Computed values

According to PBE+U, monoclinic KNaCrO3 (space group C2/c, monoclinic) has an atomic volume of 14.3 Å^3/atom.
According to GW (G₀W₀@PBE), trigonal InGaSeS (space group P3m1, trigonal) (pressure: 4 GPa) has a computed lowest direct band-gap energy E_dir of 1.565 eV.